Calculated properties

* methylated amorphous SiO2 (a model of SiOCH), with 2.8 Si-CH3 and 1.4 OH per nm², carrying the product of O-H* + Mo(cht)(CO)3 → O-Mo(CO)3(cht·H)*, reaction Mo(CO)3(cht·H)* + H2 → MoH(CO)3* + cht·H2, 1.45 nm² cell, gas at 10 Pa: transition-state theory on ωB97M-V//r2SCAN+rVV10 (remark: not checked against measurements; a higher saddle may lie on the way; one patch of a glass that a learned potential made; the precursor's own reaction is doubtful; the slab may have a lower form; with estimated vibrations) log10(net TOF / s⁻¹) at 150 °C, without competing reactions -11.6, log10(net TOF / s⁻¹) at 250 °C, without competing reactions -9.0, log10(net TOF / s⁻¹) at 350 °C, without competing reactions -7.2, log10(net TOF / s⁻¹) at 450 °C, without competing reactions -5.9